DFT results

[DFT (r2SCAN)] zinc-blende MnN: mean atomic volume = 9 Å³ per atom
[DFT (r2SCAN)] CoNi3 (No. 166), biaxially strained by +2.4% in the (0001) plane, cell otherwise fixed: density of states within about 0.2 eV of the Fermi energy = 1.149 states/eV per atom, avg. Fermi velocity vF = 3.238 10⁵ m/s, spin polarisation in the vicinity of the Fermi level = -75.35 %, maximum site-projected spin moment = 1.986 μ_B, strain energy Es = 19.90 meV per atom, mean biaxial stress (tension positive) = 11.44 GPa [experiment: unstrained CoNi3 (Fm-3m): ordered moment = 1.9 μB (for Co, neutron diffraction)]
[DFT (r2SCAN)] La2O3 (No. 167): energy difference ΔE with respect to the P-3m1 phase = 50.62 meV per atom
[DFT (PBEsol)] Zn2Cd2SeS3 (No. 1) (remark: doubtful): static dielectric constant = 11
[PBEsol+DMFT] 1T-PdSe2 (P-3m1): largest local d moment surviving at long times in the paramagnet = 0.020 μ_B, maximum equal-time d-shell moment = 0.952 μ_B, quasiparticle mass renormalization = 1.033
[DFT (PBEsol)] hexagonal FeGe: magnetization M = 0.6 μ_B/atom [experiment: FeGe (B20, P213): saturation moment per atom = 0.5 μB (bulk, field-saturated helimagnet)]
[vdW-DF3-opt2] arsenopyrite-type RuSbTe (P21/c) (remark: doubtful: it includes the strain energy of another functional's geometry): E_form = -0.3 eV atom⁻¹
[MS-PBEl] Ba2N2Te (No. 12): density of states within about 0.2 eV of the Fermi energy = 0.479 states/eV per atom